{"formula": "tetragonal ordered LuSi2Ta0.5Nb0.5O8", "sg": "#115", "xc": "r2SCAN+rVV10", "computed VBM–CBM gap [eV]": 3.27}
{"formula": "hexagonal RuIr", "sg": "#187", "xc": "LDA", "near-Fermi-level density of states (DOS, window half-width ≈ 0.4 eV) [states/eV per atom]": 0.952}
{"formula": "monoclinic hafnium germanate", "sg": "#15", "case": "neutral missing Hf atom (V_Hf), pure-element reservoirs, 24-atom supercell", "xc": "PET-OMat-S (machine-learned potential)", "E_f [eV]": 15.22}
{"formula": "trigonal HfTaNb2N4", "sg": "#156", "case": "neutral Ta on the Nb site (Ta_Nb) (site 1 of 2), pure-element reservoirs, 32-atom supercell", "xc": "MACE-MPA-0 (machine-learned potential)", "E_f [eV]": 0.09}
{"formula": "CsCl-type LiHg", "sg": "Pm-3m", "case": "(110) surface, 6.9 Å film", "xc": "WC", "remark": "doubtful", "work function Φ [eV]": 3.80}
{"formula": "trigonal CdMn3Te4 (10-10) surface", "sg": "#164", "case": "3.7 Å thick film", "xc": "PBE", "remark": "not the ground state", "surface energy σ [J/m2]": 0.35}
{"formula": "Hf3Se2S3Te", "case": "free-standing 2D crystal", "xc": "r2SCAN", "remark": "doubtful", "conduction band minimum below the vacuum level [eV]": 4.91}
{"formula": "tetragonal LiBeAs", "sg": "#129", "case": "neutral interstitial H atom (H_i), pure-element reservoirs, 48-atom supercell", "xc": "PBE", "E_f [eV]": 1.64}
{"formula": "SnGe", "sg": "Iba2", "xc": "GFN1-xTB (tight binding)", "ΔH_mix from the Ia-3 end members Sn and Ge [meV per atom]": -272.1}
{"formula": "monoclinic Li3Ga2AlO6 (010) surface", "sg": "#12", "case": "4.3 Å thick film", "xc": "PBEsol", "average nearest-neighbor distance ⟨dNN⟩ [angstrom]": 1.885, "z_max − z_min of the slab's atomic positions [angstrom]": 2.792, "minimum interatomic distance [angstrom]": 1.810}
{"formula": "cubic ordered GeTe0.75S0.25", "sg": "#221", "xc": "HSE06", "remark": "doubtful: it includes the strain energy of another functional's geometry", "enthalpy of mixing ΔH_mix from the Fm-3m end members GeS and GeTe [meV per atom]": 77.90}
{"formula": "monoclinic TiSnSSe3", "sg": "#6", "case": "As-for-Se substitution (As_Se) (site 1 of 3), doped with 16.7% arsenic", "xc": "LDA", "near-Fermi-level density of states (DOS, window half-width ≈ 0.4 eV) [states/eV per atom]": 0.298}